Compound	Symmetry	Method	Result
Zr2Fe3Al	#194	DFT (r2SCAN)	elastic shear modulus 80.9 GPa; Young modulus 201 GPa; ν 0.24; calculated density 6.83 g/cm³; hydrostatic bulk modulus 129 GPa; elastic anisotropy index Aᵁ 0.25
CaLaMo2O8	I-4	r²SCAN+U	density-of-states mass of conduction electrons 3.7 m₀; effective density of states in the conduction band at 300 K 1.8e+20 per cm³; E(next same-spin CB) − E(lowest CB) 0.03 eV; m*_DOS,h 22 m₀; VB effective density of states at 300 K 2.6e+21 per cm³; E(VB) − E(VB−1) in the spin channel of the valence-band maximum 2.60 eV
TiIr2Be	#225	DFT (r2SCAN)	reflection dip wavelength λ_dip 420 nm; dip reflectance 45 %
La2AlP3	#15	DFT (r2SCAN)	La 5d PDOS per atom integrated over occupied states 1.8; La 4f PDOS per atom integrated over occupied states 0.2; band center ε_4f − E_VBM of occupied La states -1.34 eV; Al 3p PDOS per atom integrated over occupied states 1.9; P 3p PDOS per atom integrated over occupied states 4.0; band center ε_3p − E_VBM of occupied P states -2.07 eV